Calculations on the Mg_Ga–Zn_Ga center in GaN (charge -1, spin 1/2, about C1 symmetry, nucleus: Mg with 4 N at 2.01 to 2.10 Å, part of the defect, 2.1 Å from the atom with the most spin) with HSE06 (remark: the isotropic part lacks core polarization) yield a ²⁵Mg isotropic hyperfine coupling constant of 2.97 MHz and an anisotropic ²⁵Mg hyperfine coupling constant b (A∥ = a + 2b) of -1.36 MHz.
Calculations on the N_O–V_O center in MgO (charge 0, spin 1/2, about C2v symmetry, nucleus: Mg with 1 N at 2.04 Å and 4 O at 2.04 to 2.13 Å, 3.14 Å from the atom with the most spin, mean of 2 alike) with PBEsol on HSE06 geometries (remark: the isotropic part lacks core polarization) yield a ²⁵Mg isotropic hyperfine coupling constant of -3.31 MHz and an anisotropic ²⁵Mg hyperfine coupling constant b (A∥ = a + 2b) of -0.98 MHz.
Calculations on the Mg_Si–N_C center in 4H-SiC (4H polytype, charge +1, spin 1, on the hexagonal site of C and the quasi-cubic site of Si, about Cs symmetry, nucleus: Mg with 1 N at 2.04 Å and 3 C at 2.13 to 2.14 Å, part of the defect, 2.13 Å from the atom with the most spin) with DD-PBE0 on HSE06 geometries (remark: the isotropic part lacks core polarization) yield a ²⁵Mg isotropic hyperfine coupling constant of 8.65 MHz and an anisotropic ²⁵Mg hyperfine coupling constant b (A∥ = a + 2b) of 1.63 MHz.
With HSE06, we obtain for the B_N–Mg_B center in hexagonal BN (at the measured lattice, charge +2, spin 1/2, about Cs symmetry, nucleus: Mg with 3 N at 2.15 to 2.18 Å and 1 B at 2.28 Å, part of the defect, 2.28 Å from the atom with the most spin) (remark: the isotropic part lacks core polarization) a ²⁵Mg isotropic hyperfine coupling constant of -24.9 MHz and an anisotropic ²⁵Mg hyperfine coupling constant b (A∥ = a + 2b) of -0.57 MHz.
Calculations on the Mg_Si–Ti_Si center in beta-Si₃N₄ (charge -1, spin 1/2, about C1 symmetry, nucleus: Mg with 4 N at 1.93 to 2.02 Å, part of the defect, 2.02 Å from the atom with the most spin) with r²SCAN on HSE06 geometries (remark: the isotropic part lacks core polarization) yield a ²⁵Mg isotropic hyperfine coupling constant of 2.62 MHz and an anisotropic ²⁵Mg hyperfine coupling constant b (A∥ = a + 2b) of -0.14 MHz.
With DD-PBE0 on HSE06 geometries, we obtain for the B_Al–Mg_Al center in AlN (charge 0, spin 1/2, about Cs symmetry, nucleus: Mg with 4 N at 2.02 to 2.12 Å, part of the defect, 3.08 Å from the atom with the most spin) (remark: the isotropic part lacks core polarization) a ²⁵Mg isotropic hyperfine coupling constant of -0.01 MHz and an anisotropic ²⁵Mg hyperfine coupling constant b (A∥ = a + 2b) of -0.11 MHz.